Computed values

[r2SCAN+rVV10 shifted to the HSE06 gap] K4Tc2OCl10 in I4/mmm: real part of the refractive index at 589 nm with the electric field perpendicular to c = 1.91, refractive index along the c axis at 589 nm = 2.15
[r2SCAN+rVV10 shifted to the HSE06 gap] KHg2PdBr8 in P-1: refractive index at 46° from [001] at a wavelength of 589 nm = 2.44, real part of the refractive index at 589 nm with the electric field 51° off the b axis = 2.73, refractive index at 589 nm in a direction 48° from the a axis = 3.05
[r2SCAN shifted to the HSE06 gap] Mg4VN4 in P-1: refractive index at 589 nm in a direction 40° from the a axis = 1.71, real part of the refractive index at 589 nm with the electric field 17° off the b axis = 1.94, refractive index at 27° from [001] at a wavelength of 589 nm = 2.20
[r2SCAN+rVV10 shifted to the HSE06 gap] WMo2Se2S4 in P3m1: real part of the refractive index at 589 nm with the electric field perpendicular to c = 4.88, refractive index along the c axis at 589 nm = 3.15
[r2SCAN shifted to the HSE06 gap] Sr2CuF8 in P-1: refractive index at 34° from [001] at a wavelength of 589 nm = 1.58, real part of the refractive index at 589 nm with the electric field 32° off the b axis = 1.69, refractive index at 589 nm in a direction 29° from the a axis = 1.89
[r2SCAN+rVV10 shifted to the HSE06 gap] Cs2La2US6 in C2/m: refractive index at 589 nm normal to the ab plane = 1.98, refractive index at 589 nm in a direction 6° from the a axis = 2.12, real part of the refractive index at 589 nm with the electric field 6° off the b axis = 2.13
[r2SCAN+rVV10 shifted to the HSE06 gap] CsRb2BAs2 in C2/c: refractive index at 51° from [001] at a wavelength of 589 nm = 2.12, real part of the refractive index for E ∥ b at 589 nm = 2.12, refractive index at 589 nm in a direction 30° from the a axis = 3.17
[r2SCAN+rVV10 shifted to the HSE06 gap] C4H4CuO6 in P21212: refractive index at 589 nm for light polarized along a = 1.64, real part of the refractive index for E ∥ b at 589 nm = 1.64, refractive index along the c axis at 589 nm = 1.82
[r2SCAN shifted to the HSE06 gap] Sr2Pt(OH)8 in P21/c: refractive index at 589 nm approximately along c* = 1.77, real part of the refractive index for E ∥ b at 589 nm = 1.78, refractive index at 589 nm in a direction 10° from the a axis = 1.79
[r2SCAN+rVV10 shifted to the HSE06 gap] C9H11FN6O2 in P-1: refractive index at 589 nm in a direction 43° from the a axis = 1.47, refractive index at 15° from [001] at a wavelength of 589 nm = 1.84, real part of the refractive index at 589 nm with the electric field 38° off the b axis = 2.02
[r2SCAN+rVV10 shifted to the HSE06 gap] CdRuCl6 in C2/m: refractive index at 589 nm in a direction 32° from the a axis = 2.08, real part of the refractive index for E ∥ b at 589 nm = 2.16, refractive index at 12° from [001] at a wavelength of 589 nm = 2.39
[r2SCAN+rVV10 shifted to the HSE06 gap] RbCrP2Se3S4 in C2: refractive index along the c axis at 589 nm = 2.32, real part of the refractive index for E ∥ b at 589 nm = 2.61, refractive index at 589 nm normal to the bc plane = 2.62
[r2SCAN+U+rVV10 shifted to the HSE06 gap] C4H6NiO6 in P21/c: refractive index at 589 nm for light polarized along a = 1.63, real part of the refractive index for E ∥ b at 589 nm = 1.65, refractive index at 589 nm normal to the ab plane = 1.68
[r2SCAN+rVV10 shifted to the HSE06 gap] Ba2CaNpS6 in P21/c: refractive index at 589 nm approximately along c* = 2.91, real part of the refractive index for E ∥ b at 589 nm = 3.12, refractive index at 589 nm in a direction 9° from the a axis = 3.55
[r2SCAN shifted to the HSE06 gap] TbCuW2O8 in P-1: refractive index at 28° from [001] at a wavelength of 589 nm = 2.21, refractive index at 589 nm in a direction 32° from the a axis = 2.36, real part of the refractive index at 589 nm with the electric field 35° off the b axis = 2.46
[r2SCAN+rVV10 shifted to the HSE06 gap] NaAcSe2 in I41/amd: real part of the refractive index at 589 nm with the electric field perpendicular to c = 2.42, refractive index along the c axis at 589 nm = 2.40
[r2SCAN+rVV10 shifted to the HSE06 gap] Cs3RbHg2Cl8 in P-3m1: real part of the refractive index at 589 nm with the electric field perpendicular to c = 1.67, refractive index along the c axis at 589 nm = 1.76
[r2SCAN+rVV10 shifted to the HSE06 gap] K2ScHBr6 in P-1: refractive index at 589 nm in a direction 37° from the a axis = 1.77, refractive index at 27° from [001] at a wavelength of 589 nm = 1.81, real part of the refractive index at 589 nm with the electric field 55° off the b axis = 1.95
[r2SCAN+rVV10 shifted to the HSE06 gap] (C6H12N10)Cl2 in P-1: real part of the refractive index at 589 nm with the electric field 37° off the b axis = 1.57, refractive index at 9° from [001] at a wavelength of 589 nm = 1.82, refractive index at 589 nm in a direction 29° from the a axis = 2.28
[r2SCAN+rVV10 shifted to the HSE06 gap] CaPaUS6 in P-31c: real part of the refractive index at 589 nm with the electric field perpendicular to c = 2.72, refractive index along the c axis at 589 nm = 2.43
[r2SCAN shifted to the HSE06 gap] SrMnN2 in P21/c: refractive index at 4° from [001] at a wavelength of 589 nm = 1.79, principal refractive index at 589 nm (axis close to the bc-plane normal) = 2.67, real part of the refractive index for E ∥ b at 589 nm = 3.38
[r2SCAN shifted to the HSE06 gap] Ca2VO4Cl in Pbcm: refractive index at 589 nm for light polarized along a = 1.94, real part of the refractive index for E ∥ b at 589 nm = 1.90, refractive index along the c axis at 589 nm = 1.93
[r2SCAN shifted to the HSE06 gap + SOC] Rb2PbZnCl6 in R-3: real part of the refractive index at 589 nm with the electric field perpendicular to c = 1.94, refractive index along the c axis at 589 nm = 1.91
[r2SCAN+U shifted to the HSE06 gap] CaMoF5 in C2/c: refractive index along the c axis at 589 nm = 1.51, real part of the refractive index for E ∥ b at 589 nm = 1.52, refractive index at 589 nm normal to the bc plane = 1.54